{"compound": "ZnSiAs2", "space_group": "Ama2", "method": "SevenNet-l3i5 (machine-learned potential)", "E_form [eV/atom]": -0.15, "observed": "ZnSiAs2 (I-42d): formation enthalpy -92.9 kJ/mol"}
{"compound": "K2PbSeTe", "space_group": "P21/m", "method": "PET-OMAD-S (machine-learned potential)", "E_form [eV/atom]": -0.81}
{"compound": "Tl7InTe4", "space_group": "P3m1", "method": "PET-OMAD-S (machine-learned potential)", "E_form [eV/atom]": -0.21}
{"compound": "tantalum niobium oxide TaNbO5", "space_group": "Pmc21, No. 26", "method": "LAK", "remark": "doubtful: it includes the strain energy of another functional's geometry", "E_form [eV/atom]": -2.92}
{"compound": "strontium magnesium telluride SrMg5Te6", "space_group": "C2/m, No. 12", "method": "WC", "remark": "doubtful: it includes the strain energy of another functional's geometry", "E_form [eV/atom]": -1.01}
{"compound": "NbIr2Rh", "space_group": "P4/mmm", "method": "MACE-MPA-0 (machine-learned potential)", "E_form [eV/atom]": -0.57}
{"compound": "cesium rubidium silver antimonide CsRb2Ag3Sb2", "space_group": "R-3m, No. 166", "method": "r2SCAN", "E_form [eV/atom]": -0.44}
{"compound": "Sc2SeSTe", "space_group": "Cm, No. 8", "method": "RPA@r2SCAN", "E_form [eV/atom]": -1.76}
{"compound": "Ge2SbS3", "space_group": "P21/m, No. 11", "method": "PET-OMat-S (machine-learned potential)", "remark": "doubtful: it includes the strain energy of another functional's geometry", "E_form [eV/atom]": -0.14}
{"compound": "MnPtFe10", "space_group": "P1", "method": "LDA", "remark": "doubtful: it includes the strain energy of another functional's geometry", "E_form [eV/atom]": -0.12}
{"compound": "TaMo3SeS5Te2", "space_group": "Cm, No. 8", "method": "HSE06+D3(BJ)", "remark": "doubtful: it includes the strain energy of another functional's geometry", "E_form [eV/atom]": -0.85}
{"compound": "TaSn2S4Se2", "space_group": "C2/m, No. 12", "system": "nanosheet, 1-layer slab", "method": "r2SCAN+D3(BJ)", "E_form [eV/atom]": -0.62}
{"compound": "intermetallic IrRhZnIn", "space_group": "P-43m, No. 215", "method": "MACE-MPA-0 (machine-learned potential)", "E_form [eV/atom]": -0.26}
{"compound": "MoVS4", "space_group": "Cm", "method": "MACE-MPA-0 (machine-learned potential)", "remark": "doubtful: it includes the strain energy of another functional's geometry", "E_form [eV/atom]": -0.83}
{"compound": "intermetallic Ir3Rh2", "space_group": "I4/mmm, No. 139", "method": "PET-OMAD-S (machine-learned potential)", "E_form [eV/atom]": -0.01}
{"compound": "scandium indium gallium nitride Sc2In3GaN6", "space_group": "C2/m, No. 12", "method": "WC", "remark": "doubtful: it includes the strain energy of another functional's geometry", "E_form [eV/atom]": -0.76}